tetragonal Zr<sub>3</sub>PbO<sub>8</sub> in I-42m, tetragonal, neutral zirconium vacancy (4-fold site), supercell of 24 atoms / r2SCAN+rVV10 / total spin moment per cell 4 μ_B / maximum site-projected spin moment 0.805 μ_B
Ni2SiO4 in Fd-3m, Be substituting for Ni, 25% Be / PBEsol+U / total spin moment per cell 6 μ_B / maximum site-projected spin moment 1.754 μ_B
tetragonal NiTa<sub>2</sub>O<sub>6</sub> (nickel tantalate) in P4<sub>2</sub>/mnm, tetragonal, molybdenum atom occupying a nickel lattice site, substitution level 1/4 / r2SCAN+rVV10 / total spin moment per cell 8 μ_B / maximum site-projected spin moment 1.829 μ_B
tetragonal ordered Mg<sub>0.25</sub>Cd<sub>0.5</sub>Hg<sub>0.25</sub>Te in I-42m, tetragonal, gallium atom occupying a mercury lattice site, substitution level 1/4 / r2SCAN50 (remark: doubtful) / total spin moment per cell 1 μ_B
trigonal CsKSeF<sub>6</sub> in P312, trigonal, neutral hydrogen interstitial, supercell of 27 atoms / PBEsol+D3 / total spin moment per cell 1 μ_B / maximum site-projected spin moment 0.929 μ_B
monoclinic Cs<sub>4</sub>Fe<sub>2</sub>O<sub>5</sub> in C2/c, monoclinic, neutral cesium vacancy (6-fold site), supercell of 44 atoms / r2SCAN+rVV10 (remark: not the ground state) / total spin moment per cell 39 μ_B / maximum site-projected spin moment 3.674 μ_B
Ga4Al2PAs5 in Pm, neutral Al vacancy (site 2 of 2), 24-atom cell / DD-PBE0 (remark: doubtful) / total spin moment per cell 0.256 μ_B / maximum site-projected spin moment 0.067 μ_B
orthorhombic AlBP<sub>2</sub> in Pmn2<sub>1</sub>, orthorhombic, neutral aluminum vacancy, supercell of 32 atoms / DFT-r2SCAN / total spin moment per cell 1 μ_B / maximum site-projected spin moment 0.280 μ_B
ZrS<sub>2</sub>Br<sub>2</sub>, antimony atom occupying a sulfur lattice site (site 1 of 2) in a sheet, 25% Sb doping / BEEF-vdW / total spin moment per cell 1 μ_B / maximum site-projected spin moment 0.189 μ_B
UNi5 in F-43m, Pd substituting for Ni (16-fold site), 1 in 20 / MS1 (remark: doubtful: the moment doesn't fit the electron count, so bands are partly filled on this k-mesh) / total spin moment per cell 1.102 μ_B / maximum site-projected spin moment 0.549 μ_B
MgCu2-type PuAl<sub>2</sub>, neutral aluminum-on-plutonium antisite, supercell of 24 atoms / DFT-r2SCAN (remark: doubtful: the moment doesn't fit the electron count, so bands are partly filled on this k-mesh) / total spin moment per cell 6.47 μ_B / maximum site-projected spin moment 5.148 μ_B
rhombohedral La<sub>4</sub>Ti<sub>3</sub>O<sub>12</sub> in R-3, rhombohedral, gold atom occupying a titanium lattice site (site 1 of 2), substitution level 1/6 / ωB97X / total spin moment per cell 1 μ_B / maximum site-projected spin moment 0.383 μ_B
rhombohedral MgZn<sub>6</sub>Se<sub>5</sub>Te<sub>2</sub> in R3m, rhombohedral, antimony atom occupying a zinc lattice site (site 2 of 6), substitution level 1/18 / DFT-r2SCAN / total spin moment per cell 1 μ_B / maximum site-projected spin moment 0.356 μ_B
triclinic MnBi<sub>2</sub>S<sub>4</sub> in P-1, triclinic, iron atom occupying a manganese lattice site (site 2 of 2), substitution level 1/4 / DFT-PBEsol (remark: not the ground state; doubtful: it relaxed to a cell whose proportions differ from the given one's by over 8%) / total spin moment per cell 19 μ_B / maximum site-projected spin moment 4.194 μ_B
monoclinic Zn<sub>2</sub>V<sub>3</sub>O<sub>8</sub> in C2/m, monoclinic, neutral oxygen vacancy (site 1 of 3), supercell of 26 atoms / r2SCAN+D3(BJ)-ATM (remark: doubtful: the cells may be in different spin or electronic states, so their differences needn't come from the stated change) / total spin moment per cell 2 μ_B / maximum site-projected spin moment 0.901 μ_B
monoclinic MgNiP<sub>2</sub>O<sub>7</sub> in C2, monoclinic, arsenic atom occupying an oxygen lattice site (site 1 of 4), substitution level 1/21 / DFT-r2SCAN / total spin moment per cell 7.001 μ_B / maximum site-projected spin moment 1.741 μ_B
monoclinic LiYW<sub>2</sub>O<sub>8</sub> (lithium yttrium double tungstate) in P2/c, monoclinic, neutral tungsten-on-yttrium antisite, supercell of 48 atoms / AK13 / total spin moment per cell 2.998 μ_B / maximum site-projected spin moment 2.258 μ_B
MgLaNO in Pca21, neutral Mg-on-La antisite, 32-atom cell / DFT-r2SCAN (remark: doubtful: the moment doesn't fit the electron count, so bands are partly filled on this k-mesh) / total spin moment per cell 0.775 μ_B / maximum site-projected spin moment 0.193 μ_B
titanite-type CaGe<sub>2</sub>O<sub>5</sub> in C2/c, monoclinic, iron atom occupying a germanium lattice site (6-fold site), substitution level 1/8 / DFT-r2SCAN / total spin moment per cell 4 μ_B / maximum site-projected spin moment 3.184 μ_B
monoclinic SrMnF<sub>5</sub> in C2/c, monoclinic, bromine atom occupying a fluorine lattice site (site 1 of 3), substitution level 1/20 / GAM (remark: not the ground state) / total spin moment per cell 16 μ_B / maximum site-projected spin moment 3.818 μ_B
MnSe in I-4m2, Fe substituting for Mn, 1 in 16 / AM05 / total spin moment per cell 1 μ_B / maximum site-projected spin moment 4.114 μ_B
TaCl3Br in Immm, Se substituting for Br, 1 in 8 / r2SCAN+D3(BJ)-ATM / total spin moment per cell 1 μ_B / maximum site-projected spin moment 0.291 μ_B
trigonal ordered Hf<sub>0.8</sub>Zr<sub>0.2</sub>S<sub>2</sub> in P-3m1, trigonal, niobium atom occupying a hafnium lattice site (site 1 of 2), substitution level 1/12 / BEEF-vdW / total spin moment per cell 1.012 μ_B / maximum site-projected spin moment 0.568 μ_B
monoclinic CaPS<sub>3</sub> in P2<sub>1</sub>/c, monoclinic, antimony atom occupying a sulfur lattice site (site 2 of 3), substitution level 1/24 / MS2 / total spin moment per cell 1 μ_B